DFT results

compound, space group, method, result
C2H4N8O6, P-1, r²SCAN+rVV10, single-crystal elastic constant C11 24.6 GPa; single-crystal elastic constant C12 13.9 GPa; single-crystal elastic constant C13 14.5 GPa; single-crystal elastic constant C22 35.7 GPa; single-crystal elastic constant C23 12.1 GPa; single-crystal elastic constant C33 19.9 GPa
C15 ZrMo2, -, DFT-r2SCAN, single-crystal elastic constant C11 266 GPa; single-crystal elastic constant C12 161 GPa; single-crystal elastic constant C44 66.6 GPa
wurtzite-derived orthorhombic ZnSnN2, Pna2_1, DFT-r2SCAN, single-crystal elastic constant C11 259 GPa; single-crystal elastic constant C12 112 GPa; single-crystal elastic constant C13 89.7 GPa; single-crystal elastic constant C22 247 GPa; single-crystal elastic constant C23 87.4 GPa; single-crystal elastic constant C33 276 GPa
ScZr2Zn5, I4/mmm, DFT-r2SCAN, single-crystal elastic constant C11 170 GPa; single-crystal elastic constant C12 47.1 GPa; single-crystal elastic constant C13 85.0 GPa; single-crystal elastic constant C33 130 GPa; single-crystal elastic constant C44 72.1 GPa; single-crystal elastic constant C66 18.6 GPa